InGaZnO4 in the amorphous state, Zn atom (bonded to 4 O; 2.56 Å from the defect) at interstitial H (charge +1; as a hydroxyl; nearest metals Zn at 2.3 Å, Zn at 2.6 Å, Zn at 2.6 Å, Zn at 2.7 Å and Ga at 2.8 Å)
functional: LAK on r²SCAN geometries
remark: such values missed their lab check; a learned potential made the glass
quadrupole coupling C_Q of ⁶⁷Zn: 27.4 MHz